Computed values

formula	case	functional	remark	infrared intensity per cell for polarization perpendicular to the surface [km/mol]
hydroxylated (101) face of α-cristobalite SiO2 with 4.9 OH nm⁻² present as single silanols	band of the Si-O stretch of O bonded to Hf and Si (mixed with the Hf-O stretch of O bonded to Hf and Si; one mode per cell) at the reacting site before the step Hf-O-H* + Zr(NMe2)4 → Hf-O-Zr(NMe2)3* + HNMe2 (earlier: HfCl4 binds at O-H and loses Cl as HCl, then H2O replaces the grafted group's Cl with OH, releasing HCl (three times)), simulation cell of 1.6 nm²	PBEsol	not checked against measurements	170